DFT results

PET-MAD-S 1.6 (machine-learned potential) gives Ti3WCu2 [P4/mmm] an E_form of 0.0 eV per atom.

LDA predicts that AgCuSe6 [C2/m] (remark: doubtful: it includes the strain energy of another functional's geometry) has an E_form of 0.2 eV per atom.

HSE06 predicts that trigonal LiRhSe₂ (lithium rhodium selenide) [#164] has an E_form of -1.0 eV per atom.

rev-vdW-DF2 gives monoclinic RuS₄ (ruthenium sulfide) [#15] an E_form of 0.1 eV per atom.

PBEsol predicts that orthorhombic intermetallic MnFe₃Pt₃Ni [#25] has an E_form of -0.1 eV per atom.

PBEsol gives monoclinic Na₂LaBiSe₄ (sodium lanthanum bismuth selenide) [#10] an E_form of -1.2 eV per atom.

HSE06 predicts that monoclinic Au₃Sc₃S₃Te₂Se [#8] has an E_form of -1.1 eV per atom.

HSE06 predicts that orthorhombic intermetallic In₇Pb₅ [#25] (remark: doubtful: it includes the strain energy of another functional's geometry) has an E_form of 0.0 eV per atom.

PBEsol gives monoclinic CrGeF₄ [#15] (remark: not the ground state) an E_form of -2.0 eV per atom.

rev-vdW-DF2 predicts that tetragonal intermetallic Nb₇Sn [#139] has an E_form of 0.0 eV per atom.

HSE06 gives rhombohedral KSc₂NbO₆ (potassium scandium niobium oxide) [#146] an E_form of -3.1 eV per atom.

LAK gives rhombohedral intermetallic Mo₃Ru₂ [#166] (remark: doubtful: it includes the strain energy of another functional's geometry) an E_form of 0.3 eV per atom.

MS0 predicts that trigonal Ta₂SnS₂Se₄ [#156] (remark: doubtful: it includes the strain energy of another functional's geometry) has an E_form of -0.5 eV per atom.

BEEF-vdW predicts that monoclinic Ge₆Se₅Te [#12] (remark: doubtful: it includes the strain energy of another functional's geometry) has an E_form of -0.2 eV per atom.

r2SCAN gives monoclinic Rb₂ScSbSe₄ [#10] an E_form of -1.3 eV per atom.

r2SCAN predicts that orthorhombic CaV₂O₄ (calcium vanadium oxide) [#63] (remark: not the ground state; doubtful) has an E_form of -2.7 eV per atom.

LDA predicts that monoclinic Mg₂ZnSnO₄ (magnesium zinc tin oxide) [#12] (remark: doubtful: it includes the strain energy of another functional's geometry) has an E_form of -2.0 eV per atom.

SevenNet-l3i5 (machine-learned potential) gives rhombohedral Sc₂Se₃ (scandium selenide) [#148] an E_form of -1.7 eV per atom.

LDA predicts that orthorhombic AlSb (aluminum antimonide) [#63] has an E_form of 0.0 eV per atom. When AlSb (F-43m) is measured, the formation enthalpy is -12.034 kcal/mol, or -0.26092 eV/atom (298 K).

TM predicts that monoclinic HfSnS₄ (hafnium tin sulfide) [#12] (remark: doubtful: it includes the strain energy of another functional's geometry) has an E_form of -1.1 eV per atom.

AM05 predicts that orthorhombic intermetallic NiCu₂ [#63] has an E_form of 0.0 eV per atom.

PET-OMat-S+D3(BJ) (machine-learned potential) gives triclinic ordered Al₀.₅In₀.₂₅Ga₀.₂₅Se₀.₅S₀.₅ [#1] (remark: doubtful: it relaxed to a cell whose proportions differ from the given one's by over 8%) an E_form of -0.7 eV per atom.

r2SCAN gives orthorhombic intermetallic Co₃Ni₃Pd₂ [#47] (remark: doubtful: it includes the strain energy of another functional's geometry) an E_form of 0.0 eV per atom.

SevenNet-0 (machine-learned potential) predicts that tetragonal Ba₅Bi₂O₂ (barium bismuth oxide) [#123] has an E_form of -1.7 eV per atom.

r2SCAN+rVV10 gives HgMnCl6 [C2/m] an E_form of -1.0 eV per atom.

PBEsol predicts that Cu3AgO4 [P2] has an E_form of -0.5 eV per atom.

PBEsol predicts that monoclinic ordered TaReS₃Te₀.₅Se₀.₅ [#8] (remark: doubtful: it relaxed to a cell whose proportions differ from the given one's by over 8%) has an E_form of -0.7 eV per atom.

PBEsol predicts that tetragonal Ta₃MoC₄ (tantalum molybdenum carbide) [#139] has an E_form of -0.5 eV per atom.

BLYP gives orthorhombic intermetallic LaFeCuAl₅ [#44] (remark: doubtful: it includes the strain energy of another functional's geometry) an E_form of -0.4 eV per atom.

LDA predicts that Hg2ZnSe3 [P-3m1] has an E_form of -0.2 eV per atom.

MACE-MPA-0 (machine-learned potential) predicts that orthorhombic intermetallic Ti₃Ag₃Au [#65] has an E_form of -0.1 eV per atom.

HSE06 gives MnAsSiO [Pmma] (remark: not the ground state; doubtful: it includes the strain energy of another functional's geometry) an E_form of -0.5 eV per atom.